First-principles data

amorphous SiO<sub>2</sub>/amorphous InGaZnO<sub>4</sub> heterostructure, Zn atom (bonded to 4 O at 1.94 to 2.00 Å; 4.1 Å from the defect's centre; 3.1 Å into the amorphous InGaZnO4 from the interface) at a Ga vacancy with added H (charge -2; 2.9 Å into the amorphous InGaZnO4 from the interface) in a stack | PBEsol ΔSCF on HSE06 geometries (remark: atoms' shifts narrowly missed their lab check; one small model of the interface; includes a wider rearrangement of the stack) | core-level Zn 2p binding-energy shift (relative to the mean line inside the amorphous InGaZnO4 without the defect) -0.38 eV | initial-state part of the Zn 2p shift (relative to the mean line inside the amorphous InGaZnO4 without the defect) -0.41 eV | final-state (screening) part of the Zn 2p shift (relative to the mean line inside the amorphous InGaZnO4 without the defect) 0.03 eV
gas-phase dissociative electron attachment e⁻ + ZrCl2(NEt2) → ZrCl2⁻ + NEt2 | r2SCAN-D4//ωB97X-D3(BJ) (remark: not checked against measurements) | thermochemical threshold energy at 0 K 2.61 eV